DFT results

Compound; Space group; Functional; Remark; Energy of mixing from In3Ga3As2Sb4 and Al3Ga3As2Sb4 in the C222 structure [meV/atom]
monoclinic Al2InGa3As2Sb4; C2; SevenNet-l3i5 (machine-learned potential); doubtful: the cell and its end members may not have kept one structure; 4.074
orthorhombic AlIn2Ga3As2Sb4; C222; r²SCAN; doubtful: the cell and its end members may not have kept one structure; 7.522